Simulation summary

In5GaP2Sb4 (Cm)
functional: PET-MAD-S 1.6+D3(BJ) (machine-learned potential)
volume: 30.2 Å³/atom

Si4CGe3 (Amm2), +1% strain applied along the [010] axis
functional: PBEsol
volume: 18.4 Å³/atom